DFT results

Calculations on a Cl atom (in AlCl2; bonded to Al; accepting an H bond from O) of the adsorbed product of the step O-H* + AlCl3 → O-AlCl2* + HCl on amorphous Ta$_{2}$O$_{5}$ with 4.7 OH groups/nm² (surface coverage 0.79 nm⁻²) with PBEsol ΔSCF on r²SCAN+rVV10 geometries (remark: its lab check passed, but had no case like this; one small patch, and a learned potential made the glass; the surface is metastable, as it has a lower form; the product may have lower forms) yield an E$_{B}$(Cl 2p3/2) (adsorbate-free surface E$_{vac}$ = 0, calibrated to one experimental line) of 203.16 eV.

Calculations on CH$_{3}$CCH* → CH$_{2}$CCH* + H* on the Al-terminated NiAl(100) surface with harmonic transition-state theory on RPBE//rev-vdW-DF2 yield a log10 of the forward rate coefficient in s⁻¹ at 200 °C of 0.6, a log10 of the forward rate coefficient in s⁻¹ at 300 °C of 2.7, a log10 of the forward rate coefficient in s⁻¹ at 400 °C of 4.2, a log10(k$_{rev}$/s⁻¹) at 300 °C, per site at unit coverages of 1.0 and a log₁₀ of the surface reaction probability per collision from the gas phase at 300 °C of 0.0.

Calculations on Pd on Hf's site in HfZrO4 (P21) (an ordered alloy) with HSE06 yield a minimum stable charge state of -4 e.

Calculations on the recoil ejection of H2O from the surface of rearranged form of amorphous SiO2 with free OH, then modified (added HCl: 2.8 per nm²) (kick along the outward normal to the group H2O as a whole, which has no covalent bonds to the surface and whose O lies 0.83 Å below the highest atom, 1.45 nm² cell at 0 K) with r²SCAN molecular dynamics (remark: not checked against measurements; may be off, as the trajectory didn't conserve energy well; a learned potential made the glass; the threshold for a recoil of one of its atoms alone could be quite different) yield an E$_{th}$ for recoil ejection of 1.00 eV and a ratio of threshold recoil energy to frozen-atom removal energy of 1.00.

Calculations on the reaction Ca* + PMe3(g) → Ca(PMe3)* at a top Ca atom (originally bonded to 7 F) on CaF$_{2}$ (111) (1.52 nm² surface cell) with HSE06-D3(BJ)//r²SCAN+rVV10 (remark: not checked against measurements) yield a ΔE of ligand uptake of -0.77 eV.

Calculations on Ga on Al's site next to a vacancy of Al in α-Al2O3 (R-3c) (charge -1, spin 1, about C1 symmetry, nucleus: Ga with 6 O at 1.81 to 2.19 Å, part of the defect, 6.56 Å from the atom with the most spin) with DD-PBE0 on HSE06 geometries (remark: the isotropic part lacks core polarization) yield a ⁶⁹Ga isotropic hyperfine coupling of -1.12 MHz and a ⁶⁹Ga anisotropic hyperfine parameter b (A∥ = a + 2b) of 0.12 MHz.

Calculations on the reaction Si2Cl6* → SiCl2SiCl3* + Cl* on Ni/Si-terminated NiSi(010) (axes b < a < c) with optB88-vdW//rev-vdW-DF2 (remark: the same calculation in rev-vdW-DF2 missed its lab check; DFT didn't follow the whole path) yield an E$_{TS}$ − E$_{IS}$, with the adsorbed reactant as initial state of 0.35 eV and an apparent activation energy relative to the gas-phase reactant of -0.36 eV.

With r²SCAN-D4/SMD//B3LYP-D4, we obtain for water-induced Si–H bond rupture in SiH(GeH$_{3}$)(OH)–H, a cluster model for SiGe, in aqueous solution (3 additional explicit water molecules, pure water, associative mechanism) (remark: this method missed its lab check; the change with temperature is unreliable) a log10 k (Eyring, per bond, k in s⁻¹, 80 °C, pure water) of -0.3 and a log10 k (Eyring, per bond, k in s⁻¹, 160 °C, pure water) of 0.5.

Calculations on the aqueous cleavage of the Si-O bond of SiF2-O in the ring SiF2O(SiH2O) (a cluster model of strained SiO2) by water (helped by H3PO4) (3 further explicit waters, etchant at 1 mol/L, associative path) with ωB97M-V/SMD//B3LYP-D4 (remark: this method missed its lab check) yield a ΔG(separated reactants → reactant complex) at 25 °C of 29.7 kJ mol⁻¹, a free energy of the adduct intermediate relative to the isolated reactants at 25 °C of -26.9 kJ mol⁻¹ and a Gibbs free energy of the product complex relative to the separated reactants at 25 °C of -104.6 kJ mol⁻¹.

Calculations on an aluminum-on-zinc substitution complexed with a lithium-on-zinc substitution in monoclinic indium gallium zinc oxide (P2/m) (cation-ordered structure, total magnetic moment 1 μB for q = +1 and 0 μB for q = 0) with HISS (remark: such values missed their lab check) yield a vertical photoluminescence energy for electron capture at charge +1 of 1.62 eV and a vertical optical ionization energy, hole to the valence band, initial charge state +1 of 2.43 eV.

With r²SCAN with semicore states, we obtain for a Zn atom (bonded to 5 O at 2.00 to 2.31 Å) in amorphous In-Ga-Zn oxide (In:Ga:Zn = 1:4:1) (defect-free, quenched sample 3) (remark: such values missed their lab check; a learned potential made the glass) a ⁶⁷Zn C_Q of 28.6 MHz.

Calculations on interstitial hydrogen near the GeO$_{2}$/Ge(111) heterointerface (depth of 2.2 Å in amorphous GeO$_{2}$ from interface 1, 1 O neighbor(s) in charge state +1, 1 O neighbor(s) in charge state -1) with TASK (remark: one site in one model; shallow levels aren't counted; includes a wider rearrangement of the stack; the H stays a proton, with its electrons on the stack's own atoms) yield a ground-state charge state in the p-type limit (E$_{F}$ at the Ge VBM) of 1 e and a q(E$_{F}$ = E$_{C}$), Ge of -1 e.